Fe6Ge3Y2 in P-62m
functional: r²SCAN
number of electrons in occupied 4d states per Y atom: 2.3
Y 4d-band center vs. EF (occupied states): -2.51 eV
number of electrons in occupied 3d states per Fe atom: 6.7
Fe 3d-band center vs. EF (occupied states): -2.55 eV
number of electrons in occupied 4s states per Ge atom: 1.4
Ge 4s-band center vs. EF (occupied states): -9.11 eV

Cm2Rh3Cu in R-3m
functional: r²SCAN
mean net atomic charge of curium from Bader analysis: 1.25 e
average Bader charge of Rh: -0.78 e
average Bader charge of Cu: -0.16 e

MgZr2Ge2 in P4/mbm
functional: r²SCAN
average atomic basin volume of magnesium from Bader analysis: 7.5 Å3
average atomic basin volume of zirconium from Bader analysis: 17.1 Å3
average atomic basin volume of germanium from Bader analysis: 27.1 Å3

CrFe4 in Fmmm
functional: r²SCAN
volume dependence of the magnetic moment, ∂ln m/∂ln V: 0.98
bulk modulus (K): 180 GPa